DFT results

| Compound | Symmetry | System | Theory | Remark | Result |
|---|---|---|---|---|---|
| luzonite Ga3AlAs4 | P-43m | Na on Ga's site, an ordered alloy, with the pure elements as reservoirs | rev-vdW-DF2 with HSE06 band edges | not checked against measurements | formation energy with the Fermi level at midgap 1.96 eV; ground-state defect charge for EF − EV = Eg/2 -2 e |
| sphalerite zinc telluride | - | strontium-on-zinc substitution, using elemental reference phases for the atomic chemical potentials | r²SCAN+rVV10 with HSE06 band edges | not converged with the cell's size; not checked against measurements | formation energy with the Fermi level at midgap -0.99 eV; ground-state defect charge for EF − EV = Eg/2 0.00 e |
| Ta3N5 | Cmcm | interstitial Ag, with the pure elements as reservoirs | r²SCAN with HSE06 band edges | a lower state may be missing; not checked against measurements | formation energy with the Fermi level at midgap 0.98 eV; ground-state defect charge for EF − EV = Eg/2 1 e |
| ordered Mg0.25Zn0.75Se | P-43m, #215 | nitrogen-on-selenium substitution, ordered compound, μi set to the pure elements | DFT-HSE06 | a lower state may be missing; not checked against measurements | formation energy with the Fermi level at midgap 2.71 eV; ground-state defect charge for EF − EV = Eg/2 -1 e; formation energy in the +1 charge state with the Fermi level at the valence band maximum 3.71 eV; formation energy in the 0 charge state with the Fermi level at the valence band maximum 3.86 eV; formation energy in the -1 charge state with the Fermi level at the valence band maximum 4.03 eV |
| Mg3CdTe4 | P-43m | interstitial As, an ordered alloy, with the pure elements as reservoirs | r²SCAN+rVV10 with HSE06 band edges | a lower state may be missing; not checked against measurements | formation energy with the Fermi level at midgap 2.50 eV; ground-state defect charge for EF − EV = Eg/2 1 e |
| c-boron nitride | - | interstitial manganese, using elemental reference phases for the atomic chemical potentials | DFT-HSE06 | a lower state may be missing; a hybrid suits this metal reservoir poorly; not checked against measurements | formation energy with the Fermi level at midgap 12.02 eV; ground-state defect charge for EF − EV = Eg/2 1 e; formation energy in the +2 charge state with the Fermi level at the valence band maximum 8.25 eV; formation energy in the +1 charge state with the Fermi level at the valence band maximum 9.12 eV; formation energy in the 0 charge state with the Fermi level at the valence band maximum 13.89 eV; formation energy in the -1 charge state with the Fermi level at the valence band maximum 18.88 eV |
| cristobalite-like germanium diselenide | I-42d, #122 | palladium-on-germanium substitution, using elemental reference phases for the atomic chemical potentials | r²SCAN+rVV10 with HSE06 band edges | not checked against measurements | formation energy with the Fermi level at midgap 1.71 eV; ground-state defect charge for EF − EV = Eg/2 -1 e |
| ordered Ga0.5Al0.5Sb | P-4m2, #115 | interstitial palladium, ordered compound, μi set to the pure elements | DFT-HSE06 | a lower state may be missing; a hybrid suits this metal reservoir poorly; not checked against measurements | formation energy with the Fermi level at midgap -0.04 eV; ground-state defect charge for EF − EV = Eg/2 0.00 e; formation energy in the 0 charge state with the Fermi level at the valence band maximum -0.04 eV |
| stibnite (antimony(III) sulfide) | - | calcium-on-antimony substitution, Wyckoff position 4c, 6-fold coordinated by S, mean distance 2.84 Å, elemental reservoirs | rev-vdW-DF2 with HSE06 band edges | a lower state may be missing; not checked against measurements | formation energy with the Fermi level at midgap -3.70 eV; ground-state defect charge for EF − EV = Eg/2 -1 e |
| cubic gallium(III) phosphide | - | potassium-on-gallium substitution, using elemental reference phases for the atomic chemical potentials | DFT-HSE06 | not checked against measurements | formation energy with the Fermi level at midgap 4.26 eV; ground-state defect charge for EF − EV = Eg/2 -1 e; formation energy in the -1 charge state with the Fermi level at the valence band maximum 5.39 eV; formation energy in the -2 charge state with the Fermi level at the valence band maximum 6.59 eV |
| BiSbTe3 | P2/m, #10 | interstitial oxygen, ordered compound, μi set to the pure elements | rev-vdW-DF2 with HSE06 band edges | an unsure finite-size correction; a lower state may be missing; not checked against measurements | formation energy with the Fermi level at midgap -0.81 eV; ground-state defect charge for EF − EV = Eg/2 -2 e |
| ordered In0.25Al0.75P | P-43m, #215 | interstitial tungsten, ordered compound, μi set to the pure elements | DFT-HSE06 | a lower state may be missing; a hybrid suits this metal reservoir poorly; not checked against measurements | formation energy with the Fermi level at midgap 4.34 eV; ground-state defect charge for EF − EV = Eg/2 1 e; formation energy in the +3 charge state with the Fermi level at the valence band maximum 2.15 eV; formation energy in the +2 charge state with the Fermi level at the valence band maximum 2.37 eV; formation energy in the +1 charge state with the Fermi level at the valence band maximum 3.14 eV; formation energy in the 0 charge state with the Fermi level at the valence band maximum 4.47 eV |